First-principles data

- AbbA CbA-stacked antiparallel heterobilayer of PtS2 on GaS, registry given bottom first, anions in caps, strained to a shared lattice constant a: LDA (remark: not checked against measurements) calculated energy gap 1.35 eV
- polar orthorhombic (Pca21) HfO2 with 12.5% Ce on the cation sites, the dopants filling adjacent cation planes in turn, normal to the b axis, Hf28Ce4O64 cell at its equilibrium lattice parameters: r²SCAN (remark: not checked against measurements) calculated energy gap (counting any defect levels) 2.31 eV
- Ruddlesden-Popper Sr3Ti2O7 with 2 Ba for Sr in 2 formula units, lowest arrangement found, stress-free, space group I4/mmm: HSE06 on r²SCAN+rVV10 geometries (remark: not checked against measurements) calculated energy gap 3.38 eV
- Ca-Hf co-doped wurtzite Al0.67Sc0.33N with 8.33% Ca and 8.33% Hf on the cation sites, zero external stress, random alloy modelled by one Al24Sc16Hf4Ca4N48 SQS: HSE06 (remark: this method missed its lab check) calculated energy gap (counting any defect levels) 3.31 eV
- rutile (110) TiO2/HfO2 SL, period of 1 + 3 cation planes, relaxed to zero stress, Pm: LDA (remark: not checked against measurements) calculated energy gap 2.56 eV
- 180° DW on (100) in o-HfO2 (Pca21), with the tetragonal pattern kept and the polar layers in register: HSE06 on r²SCAN+rVV10 geometries (remark: not checked against measurements) calculated energy gap (of a single domain, on the supercell's k-mesh) 6.11 eV, calculated energy gap (with the walls, on the supercell's k-mesh) 5.98 eV, valence band maximum referenced to the monodomain VBM 0.06 eV, CBM relative to the single-domain CBM -0.07 eV
- germanium-doped tetragonal ZrO2 (P42/nmc) at 12.5% cation substitution, dopants stacked in consecutive adjacent cation planes normal to the polar structure's b axis, Zr28Ge4O64 cell at its equilibrium lattice parameters: HSE06 (remark: not checked against measurements) calculated energy gap (counting any defect levels) 5.67 eV
- polar orthorhombic (Pca21) ZrO2 with Ge on 3.12% of the cation sites and uncompensated vacancies on 1.56% of the O sites, stress-free, one quasi-random Zr31GeO63 cell, uniform polarization reversal through the tetragonal structure: HSE06 on r²SCAN+rVV10 geometries calculated energy gap (at the transition state) 3.85 eV
- Ca-Hf co-doped wurtzite AlN with 16.7% Ca and 16.7% Hf on the cation sites, zero external stress, single Al32Ca8Hf8N48 SQS cell, concerted ferroelectric switching via layered hexagonal geometry: HSE06 on r²SCAN+rVV10 geometries calculated energy gap (at the transition state) 2.02 eV
- polar orthorhombic (Pca21) Hf0.5Zr0.5O2, -3% biaxially strained (001) film, disorder represented by a single Hf16Zr16O64 SQS, concerted polarization flip, polar and spacer layers exchanging roles: HSE06 on r²SCAN+rVV10 geometries calculated energy gap (at the transition state) 5.94 eV
- Y-doped rocksalt Al0.67Sc0.33N with 8.33% of the cation sites substituted, zero external stress, random alloy modelled by one Al28Sc16Y4N48 SQS: HSE06 on r²SCAN+rVV10 geometries (remark: this method missed its lab check) calculated energy gap (counting any defect levels) 2.13 eV
- P21/c monoclinic phase of ZrO2 with In dopants at 6.25% of cation sites and charge-neutralizing O vacancies at 1.56% of sites, zero external stress, random alloy modelled by one Zr30In2O63 SQS: HSE06 on r²SCAN+rVV10 geometries (remark: not checked against measurements) calculated energy gap (counting any defect levels) 4.89 eV